Compound	System	Theory	Remark	Electron affinity E_vac − EC (bulk EC, avg. of both faces) [eV]
free-standing (101) slab of monoclinic (P21/c) Hf0.5Zr0.5O2 with 12 cation layers	Hf and Zr in alternate planes, bare	r2SCAN+rVV10	not checked against measurements; the k-mesh can miss a band edge	1.92
free-standing (100) slab of polar orthorhombic (Pca21) ZrO2 with 6 cation layers	polar axis c, with 2 HF taken up on each face per 26 Å² cell	one-shot HSE06 on r2SCAN+rVV10 orbitals and geometries	not checked against measurements; sensitive to the arrangement of H; the k-mesh can miss a band edge	2.75
free-standing slab model of the anatase (I41/amd) TiO2 (112) surface containing 6 cation layers	at -2% biaxial strain, bare	r2SCAN+rVV10	not checked against measurements; the k-mesh can miss a band edge	5.63
free-standing (010) slab of monoclinic (P21/c) HfO2 with 3 cation layers	bare	r2SCAN+rVV10	not checked against measurements; it may have no barrier to the lower form; only metastable; the k-mesh can miss a band edge	3.62